First-principles data

Task: estimate the r²SCAN+rVV10//rev-vdW-DF2 result for decomposition of adsorbed CHC(C)C(CH3)CO to adsorbed CCC(CH3)CO and adsorbed CH on the Ru(10-15) surface (remark: not checked against measurements).
Answer: surface reaction energy ΔE, each adsorbate in its own cell -0.46 eV